{"compound": "hexagonal gallium(III) nitride", "system": "nearest-neighbor S_N–Fe_Ga pair, charge 0, spin 2, about Cs symmetry, nucleus: N with 4 Ga at 1.96 to 1.97 Å, 2.8 Å from the atom with the most spin", "method": "PBEsol on HSE06 geometries", "isotropic part of the nitrogen-14 hyperfine tensor [MHz]": 4.26, "nitrogen-14 anisotropic hyperfine parameter (A∥ − a)/2 [MHz]": 0.45, "quadrupolar coupling constant CQ for nitrogen-14 [MHz]": 0.15, "spin-up minus spin-down electron count in the atom's Voronoi cell [electrons]": 0.034}
{"compound": "amorphous mixed oxide of indium, gallium and zinc in the atomic proportions 2:3:1", "system": "O atom (bonded to 2 In and 1 Ga; 3.22 Å from the defect) at interstitial H (charge -1; as H on metal; nearest metals Ga at 1.7 Å, Zn at 1.8 Å, Ga at 2.7 Å, Ga at 3.1 Å and In at 3.2 Å)", "method": "r²SCAN", "remark": "not checked against measurements; a learned potential made the glass; usually not the lowest form at this charge; without the cell's charged background, about 0.2 eV higher per unit of positive charge; with the core hole its sign may differ", "ΔEB(O 1s, initial state) with respect to the pristine-film O average [eV]": 0.04, "O 1s BE shift (initial state only, same atom, defective minus pristine) [eV]": 0.08}